- L12 FeNi3: GGA-PBEsol a-axis length 3.487 Å, theoretical density 9.080 g/cm³, average nearest-neighbor distance 2.466 Å, minimum distance from Ni to its nearest neighbors 2.466 Å, maximum distance from Ni to its first-shell neighbors 2.466 Å [lab value: a = 3.55 Å (cP4)]
- trigonal Cd2OS (P3m1), +3.6% (0001) biaxial strain, out-of-plane dimension fixed: GGA-PBEsol ΔE vs. the undeformed cell 23.47 meV per atom, average in-plane stress (σxx + σyy)/2 (tensile > 0) 4.914 GPa